{"formula": "Ba4GaO", "sg": "P21/m", "case": "(010) surface, ending in Ba over Ba2GaO", "xc": "r2SCAN", "surface energy per unit area [J m⁻²]": 0.3}
{"formula": "ScTi2N3 (001)", "sg": "#71", "case": "half a plane of ScN termination above TiN", "xc": "r2SCAN", "surface energy per unit area [J m⁻²]": 2.2}
{"formula": "LaInPO (01-12)", "sg": "#166", "case": "In termination above P", "xc": "r2SCAN", "surface energy per unit area [J m⁻²]": 0.9}
{"formula": "BaAg2Te2 (210)", "sg": "#62", "case": "2 Ag termination above Ba", "xc": "r²SCAN+rVV10", "surface energy per unit area [J m⁻²]": 0.6}